Simulation summary

silver sulfide (Ag2S) (Pn-3m)
functional: CHGNet 0.3.0 (machine-learned potential)
remark: without LO-TO splitting
highest Γ-point phonon frequency: 283 cm-1

chromium iron arsenide (CrFeAs) (P-62m)
functional: SevenNet-0 (machine-learned potential)
remark: not the ground state
formation energy from the elements: -0.18 eV/atom

barium tin telluride (Ba3Sn2Te7) (I4/mmm), at 0.5 GPa
functional: PBEsol
cell volume per atom: 35.7 Å^3/atom

indium chloride (InCl3), ultrathin sheet
functional: rSCAN
E_vac − E_VBM: 8.62 eV

scandium gallium oxide (ScGaO3) (C2/m)
functional: PBE
calculated minimum direct energy gap: 3.523 eV

strontium manganese oxide (Sr2MnO4) (I4/mmm), uniaxial strain ε = +2% along [110]
functional: PBEsol
magnetization M: 0.00 μ_B/atom

HfSn3O8 (P-4m2), on the lattice of HfZr3O8
functional: PBEsol
calculated minimum direct energy gap: 1.555 eV

sodium cadmium telluride (Na2Cd3Te4) (P-43m), at 1 GPa
functional: PBE+D3(BJ)
calculated electronic band gap: 1.18 eV

MnFePtPd (Pmmm), at 10 GPa
functional: SevenNet-0 (machine-learned potential)
cell volume per atom: 12.9 Å^3/atom

half-Heusler YNiBi (F-43m)
functional: PW91
cell volume per atom: 22.7 Å^3/atom

ordered Si0.75Ge0.25O2 (R-3), (0001) biaxial strain, ε = -1.5%
functional: rev-vdW-DF2
electron band mass: 0.38 m_e

SnBiSbS4 (I-4m2)
functional: PET-OMAD-S (machine-learned potential)
formation energy from the elements: -0.30 eV/atom

cubic InP (F-43m), uniaxial strain ε = -1.5% along [110]
functional: PET-OMat-S (machine-learned potential)
strain energy: 1.574 meV/atom
stress along the uniaxial loading direction (positive for tension): -1.273 GPa

tetragonal MoSi2
functional: optB88-vdW
electronic DOS in a window of about ±0.2 eV centered on the Fermi energy: 0.084 states/eV per atom

ZnHgSeTe (Pmm2)
functional: PBE
distance from tellurium to the furthest atom in its first coordination sphere: 2.838 Å

NiSi2 (Fm-3m)
functional: LDA
electronic DOS in a window of about ±0.2 eV centered on the Fermi energy: 0.291 states/eV per atom
average Fermi velocity: 6.632 10⁵ m/s